DFT results

When the reaction Ru(hfac)2(CO)2* → Ru(hfac)2(CO)* + CO* on Ru(0001) precovered with 5.0 O per nm² (1.59 nm² cell, hfac: hexafluoroacetylacetonate) is calculated with harmonic transition-state theory on r2SCAN+rVV10//rev-vdW-DF2 (remark: the same calculation in rev-vdW-DF2 missed its lab check on clean surfaces' barriers; may be too fast, as any rise to the separated fragments isn't counted), the log₁₀ of the forward rate constant kf (s⁻¹) at 200 °C is 11.6, the log₁₀ of the forward rate constant kf (s⁻¹) at 300 °C is 11.9 and the log₁₀ of the forward rate constant kf (s⁻¹) at 400 °C is 12.0. When conversion of Mo(acac)* and O* into Mo* and CH3C(O)2CHC(CH3)O* on an Mo(111) slab (acac: acetylacetonate) is calculated with harmonic transition-state theory on RPBE//rev-vdW-DF2 (remark: the saddle is only one stage's, and another may be higher; DFT didn't follow the whole path), the log10 of the forward rate coefficient in s⁻¹ per surface site at 200 °C, for unit coverages of the reactants is -3.8, the log10 of the forward rate coefficient in s⁻¹ per surface site at 300 °C, for unit coverages of the reactants is -1.0, the log10 of the forward rate coefficient in s⁻¹ per surface site at 400 °C, for unit coverages of the reactants is 1.0 and the log10 of the backward rate constant in site⁻¹ s⁻¹ at 300 °C and unit coverages is 4.3.